First-principles data

## WMo3SSe7 [Pm], Fe substituting for Mo (site 1 of 3), 1 in 12
r²SCAN+rVV10 results
substitution energy E_sub: 2.89 eV

## intermetallic NpCo2 [Fd-3m], nickel replacing cobalt (NiCo), 1 in 16
MACE-MPA-0 (machine-learned potential) results
substitution energy E_sub: -0.13 eV

## CuBSSe [I212121], gallium replacing boron (GaB), 1 in 10
SevenNet-0+D3(BJ) (machine-learned potential) results
substitution energy E_sub: -0.58 eV

## Cd2Hg2SeTe3 [P-4m2], Ag substituting for Hg, 1 in 8
optB88-vdW results
remark: doubtful: it includes the strain energy of another functional's geometry
substitution energy E_sub: 0.34 eV

## SrZrPI [R3m], Ca substituting for Sr, 1 in 7
SevenNet-l3i5 (machine-learned potential) results
substitution energy E_sub: 0.00 eV

## intermetallic Y4Ru3In [P4/mmm], gallium replacing indium (GaIn), 1 in 4
r²SCAN results
substitution energy E_sub: -0.29 eV

## tantalum aluminum carbide (Ta3Al2C) [P4132], gallium replacing aluminum (GaAl), 1 in 8
LDA results
substitution energy E_sub: 0.04 eV

## tin platinum selenide (Sn2PtSe6) [C2/m], phosphorus replacing selenium (PSe) (next to 1 Pt and 2 Sn), 1 in 18
MS1 results
remark: doubtful: it includes the strain energy of another functional's geometry
substitution energy E_sub: 1.73 eV